Simulation summary

[r²SCAN+rVV10] Co2FeS4 (No. 141), neutral iron on the cobalt site, pure-element reservoirs, 28-atom supercell: formation energy = 0.55 eV
[PBEsol] In2TeS, ultrathin sheet (remark: doubtful): electron affinity χ = 4.77 eV